Computed values

Within r2SCAN+rVV10, wurtzite GaN with Sc on 50% of the cation sites ((0001) film at 0% biaxial strain, one quasi-random Ga24Sc24N48 cell, lowest unconstrained path found for polarization reversal in 48 formula units) (remark: not checked against measurements) is found to have a polarisation switching barrier of 64.7 meV per formula unit.
Within DFT-r2SCAN, polar orthorhombic (Pca21) HfO<sub>2</sub> with In on 6.25% of the cation sites and Ta on 6.25% of the cation sites (stress-free, one quasi-random Hf28In2Ta2O64 cell, uniform polarization reversal through the tetragonal structure) (remark: not checked against measurements) is found to have a polarisation switching barrier of 79.5 meV per formula unit, an E<sub>reversed</sub> − E<sub>initial</sub> (dopants fixed in place) of -1.6 meV per formula unit and a P<sub>sp</sub> (half the switching charge along c) of 51.7 μC/cm².
the polar o-phase of HfO<sub>2</sub> (space group Pca2_1) doped with Ta at 12.5% of cation sites and charge-balanced by vacancies on 3.12% of cation sites (stress-free, one quasi-random Hf27Ta4O64 cell, uniform polarization reversal with the polar and spacer layers swapping roles) was studied in r2SCAN+rVV10 (remark: not checked against measurements), where its polarisation switching barrier equals 63.6 meV per formula unit, its E<sub>reversed</sub> − E<sub>initial</sub> (dopants fixed in place) equals -9.2 meV per formula unit and its P<sub>sp</sub> (half the switching charge along c) equals 54.7 μC/cm².
Within DFT (LDA), wurtzite Ga0.75Sc0.25N with Gd on 12.5% of the cation sites (stress-free, one quasi-random Ga30Sc12Gd6N48 cell, uniform polarization reversal through the layered hexagonal structure) (remark: not checked against measurements) is found to have a polarisation switching barrier of 179.8 meV per formula unit and an E<sub>reversed</sub> − E<sub>initial</sub> (dopants fixed in place) of 3.3 meV per formula unit.